First-principles data

compound; case; theory; remark; distance from the sheet's mid-plane [Å]
single Li atom on freestanding pristine monolayer TaS2 in the 1H phase; where it lands; rev-vdW-DF2; the same calculation in r2SCAN+rVV10 missed its lab check; 3.03
one Sb atom on free-standing monolayer h-BN with a four-atom hole (one N and its three neighbours) whose 6 rim atoms each carry one H; where it lands; r²SCAN+rVV10; this method missed its lab check; 3.36